RPBE + defect scattering theory run on tantalum disilicide in #180 (remark: not checked against measurements; this defect holds the excess only below a site fraction of about 7e-09 at 400 °C) finished: vacancy resistivity per at.% of Ta in excess of stoichiometry, dilute limit, for vacant Si sites = 131 uOhm cm
RPBE + defect scattering theory run on ditantalum silicide in #140 (remark: not checked against measurements; this defect holds the excess only below a site fraction of about 2e-05 at 400 °C; spin-orbit coupling would change it) finished: vacancy resistivity per at.% of Ta in excess of stoichiometry, dilute limit, for vacant Si sites = 44.6 uOhm cm